Simulation summary

Calculations on ZnKN in P6₃/mmc, hexagonal with DFT-r2SCAN yield a total magnetic moment per atom of 0.00 μ_B/atom.
Calculations on LiTiPtGa in F-43m with DFT-r2SCAN yield a total magnetic moment per atom of 0.00 μ_B/atom.
With DFT-r2SCAN, we obtain for PbFe₂As₂O₁₀H₂ in C2/m, monoclinic a total magnetic moment per atom of 0.00 μ_B/atom.
With DFT-r2SCAN, we obtain for Co₅Hf in P6/mmm, hexagonal a total magnetic moment per atom of 1.25 μ_B/atom.
With DFT-PBE, we obtain for NaRb₃Te in Pm3̄m, cubic a total magnetic moment per atom of 0.00 μ_B/atom.
Calculations on Bi₂Ca₂Se₂S₃ in R3̄m, rhombohedral with DFT-r2SCAN yield a total magnetic moment per atom of 0.00 μ_B/atom.
With DFT-r2SCAN, we obtain for germanium in P3̄m1, trigonal a total magnetic moment per atom of 0.00 μ_B/atom.
Calculations on Gd2CBr in R-3m with r²SCAN+rVV10 yield a total magnetic moment per atom of 3.67 μ_B/atom.
Calculations on Ga₂BeMgTe₅ in P1, triclinic with DFT-r2SCAN yield a total magnetic moment per atom of 0.00 μ_B/atom.
With DFT-r2SCAN, we obtain for SnLaLiP₂ in R3̄m, rhombohedral a total magnetic moment per atom of 0.00 μ_B/atom.
Calculations on Cu(OH)F in P21/c with r²SCANh yield a total magnetic moment per atom of 0.00 μ_B/atom.
With r²SCAN+rVV10, we obtain for SO3 in P31 a total magnetic moment per atom of 0.00 μ_B/atom.